Formula & Case & Functional & Remark & Result \\
\hline
α-cristobalite SiO2(101) with 4.9 single silanols per nm² & C atom (in C9H21O3Ti; bonded to H, O and 2 C; one of 3 alike) of the adsorbed product of the step O-SiMe3* + Ti(OiPr)4 → O-Ti(OiPr)3* + SiMe3(OiPr) (earlier: SiMe3(NMe2) binds at O-H and loses NMe2 as HNMe2), coverage 0.61 per nm² & r2SCAN ΔSCF on r2SCAN+rVV10 geometries & not checked against measurements; the product may have lower forms & core-level C 1s binding-energy shift (relative to C bonded to H, O and 2 C in gaseous Ti(OiPr)4) 0.40 eV; initial-state part of the C 1s shift (relative to C bonded to H, O and 2 C in gaseous Ti(OiPr)4) 0.91 eV; final-state (screening) part of the C 1s shift (relative to C bonded to H, O and 2 C in gaseous Ti(OiPr)4) -0.51 eV \\
bare, unpassivated (001) surface of the monoclinic polymorph of HfO₂ & C atom (in C2H5; bonded to 2 H and C, and to Hf of the surface) of reacted AlEt3 (split into C4H10Al (on Hf and O) and C2H5 (on Hf)), coverage = 0.95/nm2 & HSE06 ΔSCF on r2SCAN+rVV10 geometries & not checked against measurements; the surface is metastable, as it has a lower form; other products may be lower & C 1s CLS (ref. C bonded to 2 H, C and Al in AlEt3 gas) -0.87 eV \\